| Crystal | Case | Functional | Remark | Reaction energy to the adsorbed products, relative to the separated reactants [eV] |
|---|---|---|---|---|
| bare Ru(0001) | reaction Ru(tmm)(CO)3 → Ru(tmm)(CO)2* + CO* (Ru(tmm)(CO)3 = tricarbonyl(trimethylenemethane)ruthenium) at a full inhibitor layer of imidazole (bound by imidazole → C3H3N2* + ½ H2; 4.4 per nm²), less one molecule per cell,, 1.57 nm² cell | r²SCAN+rVV10 | not checked against measurements; the inhibitors move aside, over an unknown barrier | -0.54 |
| OH-terminated monoclinic HfO2(-111) (2.3 terminal and 2.3 bridging OH nm⁻²) | reaction O-H* + RuO4 → O-RuO3(OH)*, in-plane cell area 1.31 nm² | rev-vdW-DF2//r²SCAN+rVV10 | not checked against measurements; other bonds change too; the reference surface relaxed to a lower form; the surface rearranged as it relaxed | -0.67 |
| W(110) (clean surface) | reaction Mo(cht)(CO)3 → Mo(cht)(CO)2* + CO* (Mo(cht)(CO)3 = tricarbonyl(cycloheptatriene)molybdenum) at a full inhibitor layer of ethanol (bound by EtOH → C2H5O* + ½ H2; 6.7 per nm²), in-plane cell area 1.48 nm² | r²SCAN+rVV10 | not checked against measurements; a spectator ligand has slipped on or left its metal; other bonds change too; the inhibitors move aside, over an unknown barrier | 0.66 |
| amorphous MoO3 with 4.1 OH per nm² (a model of molybdenum's native oxide) | reaction Ru(EtCp)2 → C14H17Ru* + H* (by C-H scission; Ru(EtCp)2 = bis(ethylcyclopentadienyl)ruthenium) at a full inhibitor layer of ethanol (bound by EtOH + OH* → C2H5O* + H2O; 3.4 per nm²), less one molecule per cell,, 1.46 nm² cell | optB88-vdW//r²SCAN+rVV10 | not checked against measurements; one patch of a glass that a learned potential made | -1.19 |